Simulation summary

According to r2SCAN, monoclinic NaPbCu2F7 (space group Cc) has a density of 5.50 g/cc, an E_compound − E_competing phases of 18 meV per atom and an E_coh of 3.86 eV/atom.
According to r2SCAN+rVV10, FeCl4 (space group P2/m) has a density of 2.91 g/cc, an E_compound − E_competing phases of 134 meV per atom and an E_coh of 2.86 eV/atom.
According to PBE, Bi2WO6 (space group Aea2) has a total magnetic moment per atom of 0.00 Bohr magnetons per atom.
At the r2SCAN+U level, monoclinic cesium trichlorotitanate(III) (space group C2/m) shows an average volume per atom of 29.3 Å^3/atom.
At the r2SCAN+U level, tetragonal HgCrSiF6 (space group P4/m) shows a total magnetic moment per atom of 0.00 Bohr magnetons per atom.
At the PBE level, rhombohedral RbMnBr2Cl2 (space group R-3) shows a formation enthalpy of -1.20 eV/atom.
According to r2SCAN+rVV10, orthorhombic KRu4P4 (space group Cmmm) (no spin) has an average volume per atom of 21.5 Å^3/atom.
According to r2SCAN+rVV10, InTaS3I (space group Cmc21) has an average volume per atom of 27.8 Å^3/atom.